crystal; space group; theory; remark; net moment [μB/atom]
Sm2B4O9; P-1; DFT (r2SCAN); 4f moments left out; 0.00